Computed values

MgPb3O4 (P-43m) by HISS (remark: without LO-TO splitting) => highest optical phonon frequency at Γ 467 cm^-1